Computed values

HSE06@PBE run on tetragonal ZnNaAs(100) surface (space group P4/nmm), slab thickness = 10.3 Å finished: electron affinity χ = 3.28 eV
DFT (PBE) run on CdMnTe2 (space group Pmn21), (100) surface, 9.2 Å film (remark: not the ground state) finished: maximum local spin moment = 4.219 Bohr magnetons
SevenNet-0 (machine-learned potential) run on MoVS2Se2 (space group P3m1), neutral Se vacancy (next to 3 V), 24-atom cell, from the pure elements (remark: doubtful: it includes the strain energy of another functional's geometry) finished: E_f = 1.30 eV
HSE06@PBE run on tetragonal GaIn2P3(100) surface (space group I-4m2), slab thickness = 4.0 Å finished: calculated band gap = 2.27 eV
DFT (PBE) run on monoclinic Ni2FeCo3P4 (space group Pm) finished: magnetic moment = 0.06 μB per atom
DFT (LDA) run on δ′-NbN (space group P63/mmc), C substituting for N, 1 in 18 finished: N(E) within ~0.4 eV of EF = 0.242 states/eV per atom
HSE06@PBE run on PbCdSe2 (space group R-3m), (11-20) surface, 4.2 Å film finished: ionization potential (IP) = 5.53 eV
DFT (r2SCAN) run on hexagonal SnAuY(10-10) surface (space group P63mc), slab thickness = 12.2 Å (remark: doubtful: it includes the strain energy of another functional's geometry) finished: surface energy γ = 1.39 J/m2